Calculated properties

PW91 gives a 2D form of GaSe an electron band mass of 0.15 m_e.